Calculated properties

When V_Ga at the Ga core of the vacancy-type Frank partial in gallium monoarsenide (F$\bar{4}$3m, cubic) (Burgers vector 1/3⟨111⟩, line along ⟨110⟩, fault plane (111), lowest core structure found, one defect per 16.0 Å of line) is calculated with r2SCAN, the distance of its best site from the core's centre (charge -1) is 0.8 Å and the excess Voronoi volume of its best site in the clean core (charge -1) is 9.4 %.
When the N vacancy at the perfect basal screw dislocation in GaN (P63mc) (Burgers vector 1/3⟨11-20⟩, line along ⟨11-20⟩, core structure: shuffle set, in the middle of a six-membered ring, one defect per 12.7 Å of line) is calculated with r2SCAN, the distance of its best site from the core's centre (charge +1) is 1.6 Å and the excess Voronoi volume of its best site in the clean core (charge +1) is 2.6 %.